Calculated properties

## oxygen-vacancy–fluorine complex near the interface of an amorphous SiO2 film on amorphous InGaZnO4, depth in a-InGaZnO4 = 3.3 Å, relative to interface 1
HISS results
remark: one site in one model; includes a wider rearrangement of the stack; not checked against measurements
binding energy (positive if bound) relative to a free F atom (charge +1 before and after): 5.45 eV
binding energy (positive if bound) relative to a free F atom (Fermi level at the CBM of amorphous InGaZnO4): 5.06 eV

## oxygen-vacancy–fluorine complex near the interface of an amorphous Al2O3 film on amorphous SiO2, depth in a-Al2O3 = 0.6 Å, relative to interface 1
DFT (r2SCAN) results
remark: one site in one model; a lower structure may be missing; includes a wider rearrangement of the stack; an unsure charge correction; not checked against measurements
binding energy (positive if bound) relative to a free F atom (Fermi level at the VBM of amorphous Al2O3): 5.00 eV

## oxygen-vacancy–fluorine complex near the interface of an amorphous Al2O3 film on amorphous InGaZnO4, depth in a-InGaZnO4 = 0.7 Å, relative to interface 2
HISS results
remark: one site in one model; not checked against measurements
binding energy (positive if bound) relative to a free F atom (charge +1 before and after): 7.62 eV

## Si4O5N2 on (001)-oriented Si, Si dangling bond (backed by three Si, a model of the Pb1 centre) with added F near the interface, located in Si, interface 2 at a distance of 1.1 Å
DFT (r2SCAN) results
remark: one site in one model; the site was built around H, so may be tight; a lower structure may be missing; not checked against measurements
binding energy (positive if bound) relative to a free F atom (charge 0 before and after): 5.49 eV
binding energy (positive if bound) relative to a free F atom (Fermi level at the VBM of Si): 5.49 eV
binding energy (positive if bound) relative to a free F atom (Fermi level at mid-gap of Si): 5.49 eV
binding energy (positive if bound) relative to a free F atom (Fermi level at the CBM of Si): 5.49 eV

## complex of added F and an As dangling bond (back bonds to two Ga and one In) in the vicinity of the Al2O3–In0.5Ga0.5As(110) interface, depth 0.6 Å in In0.5Ga0.5As from interface 1, upper In0.5Ga0.5As(110)/Al2O3 interface
hybrid DFT (HSE06) results
remark: one site in one model; the defect moves or rebonds away from this site; the site was built around H, so may be tight; a lower structure may be missing; the passivant doesn't stay bonded at the defect; not checked against measurements
binding energy (positive if bound) relative to a free F atom (charge 0 before and after): 4.57 eV
binding energy (positive if bound) relative to a free F atom (charge -1 before and after): 4.41 eV
binding energy (positive if bound) relative to a free F atom (Fermi level at the VBM of In0.5Ga0.5As): 4.57 eV
binding energy (positive if bound) relative to a free F atom (Fermi level at mid-gap of In0.5Ga0.5As): 4.73 eV
binding energy (positive if bound) relative to a free F atom (Fermi level at the CBM of In0.5Ga0.5As): 4.99 eV

## oxygen-vacancy–fluorine complex near the interface of an amorphous Al2O3 film on amorphous In3GaZn2O8, depth in a-Al2O3 = 1.3 Å, relative to interface 1
DFT (r2SCAN) results
remark: one site in one model; not checked against measurements
binding energy (positive if bound) relative to a free F atom (charge +1 before and after): 7.04 eV

## oxygen-vacancy–fluorine complex near the interface of an amorphous HfO2 film on amorphous InGa3Zn2O8, depth in a-HfO2 = 0.1 Å, relative to interface 2
hybrid DFT (HSE06) results
remark: one site in one model; the defect moves or rebonds away from this site; a lower structure may be missing; not checked against measurements
binding energy (positive if bound) relative to a free F atom (Fermi level at the VBM of amorphous InGa3Zn2O8): 1.37 eV
binding energy (positive if bound) relative to a free F atom (Fermi level at mid-gap of amorphous InGa3Zn2O8): 2.80 eV
binding energy (positive if bound) relative to a free F atom (Fermi level at the CBM of amorphous InGa3Zn2O8): 4.23 eV

## an O vacancy with added F near the interface of amorphous HfO2 on amorphous InGaZn4O7, 6.7 Å into the amorphous InGaZn4O7 from interface 1
hybrid DFT (HSE06) results
remark: one site in one model; not checked against measurements
binding energy (positive if bound) relative to a free F atom (charge +1 before and after): 5.94 eV

## Si dangling bond (backed by two Si and one O) with added F near the interface of La-doped HfO2/SiO2 on Si(001), at a depth of 0.4 Å in Si, measured from interface 4 between its lower (001) face and SiO2
DFT (r2SCAN) results
remark: one site in one model; the site was built around H, so may be tight; a lower structure may be missing; not checked against measurements
binding energy (positive if bound) relative to a free F atom (charge 0 before and after): 6.32 eV
binding energy (positive if bound) relative to a free F atom (Fermi level at the VBM of Si): 6.32 eV
binding energy (positive if bound) relative to a free F atom (Fermi level at mid-gap of Si): 6.32 eV
binding energy (positive if bound) relative to a free F atom (Fermi level at the CBM of Si): 6.32 eV

## germanium dangling bond with three germanium neighbors after fluorine addition, close to the interface of Al2O3 with Ge(001), 0.3 Å below the upper Al2O3/Ge(001) interface (interface 1), in the Ge
hybrid DFT (HSE06) results
remark: one site in one model; includes a wider rearrangement of the stack; the site was built around H, so may be tight; a lower structure may be missing; the passivant also bonds to other atoms; not checked against measurements
binding energy (positive if bound) relative to a free F atom (Fermi level at the VBM of Ge): 3.54 eV
binding energy (positive if bound) relative to a free F atom (Fermi level at mid-gap of Ge): 3.87 eV
binding energy (positive if bound) relative to a free F atom (Fermi level at the CBM of Ge): 4.21 eV

## oxygen-vacancy–fluorine complex near the interface of an amorphous HfO2 film on amorphous In3GaZn2O8, depth in a-In3GaZn2O8 = 0.5 Å, relative to interface 2
hybrid DFT (HSE06) results
remark: one site in one model; not checked against measurements
binding energy (positive if bound) relative to a free F atom (charge +1 before and after): 5.96 eV

## a regular Si-Si bond with added F near the interface of nitrided SiO2 on Si(001), 1.2 Å into the Si from interface 1
HISS results
remark: one site in one model; the defect moves or rebonds away from this site; not checked against measurements
binding energy (positive if bound) relative to a free F atom (charge 0 before and after): 3.93 eV

## an N dangling bond (backed by three Ga) with added F near the interface of Al2O3 on GaN(0001), 1.3 Å into the GaN from interface 2, the N face, (000-1), of GaN against Al2O3
hybrid DFT (HSE06) results
remark: one site in one model; the site was built around H, so may be tight; a lower structure may be missing; the passivant doesn't stay bonded at the defect; the defect moves or rebonds away from this site; not checked against measurements
binding energy (positive if bound) relative to a free F atom (charge -1 before and after): 2.31 eV
binding energy (positive if bound) relative to a free F atom (Fermi level at mid-gap of GaN): 2.31 eV
binding energy (positive if bound) relative to a free F atom (Fermi level at the CBM of GaN): 3.55 eV

## oxygen-vacancy–fluorine complex near the interface of an amorphous Al2O3 film on amorphous InGaZn4O7, depth in a-Al2O3 = 0.1 Å, relative to interface 1
HISS results
remark: one site in one model; not checked against measurements
binding energy (positive if bound) relative to a free F atom (charge +1 before and after): 6.82 eV
binding energy (positive if bound) relative to a free F atom (Fermi level at the CBM of amorphous InGaZn4O7): 6.27 eV

## a C dangling bond (backed by three Si) with added F near the interface of SiO2 on the polar faces of 4H-SiC (model 3), 0.9 Å into the 4H-SiC from interface 2, the C face, (000-1), of 4H-SiC against SiO2
HISS results
remark: one site in one model; the site was built around H, so may be tight; a lower structure may be missing; not checked against measurements
binding energy (positive if bound) relative to a free F atom (charge 0 before and after): 4.00 eV
binding energy (positive if bound) relative to a free F atom (Fermi level at the VBM of 4H-SiC): 4.00 eV
binding energy (positive if bound) relative to a free F atom (Fermi level at mid-gap of 4H-SiC): 4.00 eV
binding energy (positive if bound) relative to a free F atom (Fermi level at the CBM of 4H-SiC): 2.57 eV

## V_O–F complex near the a-Al2O3/bixbyite In2O3(001) interface, 2.4 Å deep in bixbyite-phase In2O3, relative to interface 1
hybrid DFT (HSE06) results
remark: one site in one model; not checked against measurements
binding energy (positive if bound) relative to a free F atom (charge +1 before and after): 5.78 eV
binding energy (positive if bound) relative to a free F atom (Fermi level at the VBM of bixbyite In2O3): 2.92 eV
binding energy (positive if bound) relative to a free F atom (Fermi level at mid-gap of bixbyite In2O3): 4.22 eV
binding energy (positive if bound) relative to a free F atom (Fermi level at the CBM of bixbyite In2O3): 5.52 eV

## oxygen-vacancy–fluorine complex near the interface of an amorphous HfO2 film on amorphous InGaZnO4, depth in a-InGaZnO4 = 6.3 Å, relative to interface 1
HISS results
remark: one site in one model; includes a wider rearrangement of the stack; not checked against measurements
binding energy (positive if bound) relative to a free F atom (Fermi level at the CBM of amorphous InGaZnO4): 4.61 eV

## Se vacancy with added F near the interface of amorphous HfO2 on monolayer WSe2, located in the single layer of WSe2, 1.6 Å off interface #1
r²SCAN+rVV10 results
remark: one site in one model; includes a wider rearrangement of the stack; its depth differs with its charge; not checked against measurements
binding energy (positive if bound) relative to a free F atom (charge -1 before and after): 5.84 eV
binding energy (positive if bound) relative to a free F atom (Fermi level at mid-gap of monolayer WSe2): 5.57 eV
binding energy (positive if bound) relative to a free F atom (Fermi level at the CBM of monolayer WSe2): 5.84 eV